Simulation summary

SrMgAg, (100) film, about 9 Å thick (on the ordered crystal's own axes); HSE12+SOC; average DOS within approximately ±0.2 eV of the Fermi level 0.420 states/eV per atom